Calculated properties

At the HSE06@PBE level, a (100) film of Ga2PAs (about 8 Å thick ({11-20} on the underlying hexagonal axes)) shows a VBM depth below vacuum of 5.7 eV. At the PBEsol level, the (110) surface of zinc-blende MgSe (F-43m) (4.2 Å film) shows a VBM depth below vacuum of 6.5 eV. At the PBE+D3(BJ) level, a two-dimensional (2D) nanosheet of WMoS2Se2 (Pm, No. 6) (1 layer) shows a VBM depth below vacuum of 5.4 eV. According to HSE06@PBE, the (11-20) surface of CaMg2Bi2 (P-3m1, No. 164) (4.7 Å film) has a VBM depth below vacuum of 4.8 eV. According to PBE, the (110) surface of chalcopyrite CuGaTe2 (I-42d) (4.3 Å film) has a VBM depth below vacuum of 5.0 eV. According to LDA, a sheet of GaTeCl (Pnnm) (2 layers) has a VBM depth below vacuum of 6.5 eV. According to PBE+D3, a two-dimensional (2D) nanosheet of ordered InSe0.5S0.5 (R3m, No. 160) (1 layer) (remark: doubtful) has a VBM depth below vacuum of 6.3 eV. At the r²SCAN+rVV10 level, a two-dimensional (2D) nanosheet of ZrSn2Se6 (C2/m, No. 12) (1 layer) shows a VBM depth below vacuum of 6.2 eV. According to PBEsol, the (11-20) surface of InGaPSb (P3m1) (4.2 Å film) has a VBM depth below vacuum of 5.3 eV. At the PBE level, the (11-20) surface of In3Al2P3As2 (R3m, No. 160) (8.3 Å film) shows a VBM depth below vacuum of 5.3 eV. At the HSE06@PBE level, the (100) surface of θ-Al2O3 (5.7 Å film) shows a VBM depth below vacuum of 8.4 eV. According to PBE+D3, the (11-20) surface of Mg2ZnS3 (P-3m1, No. 164) (9.1 Å film) has a VBM depth below vacuum of 5.0 eV.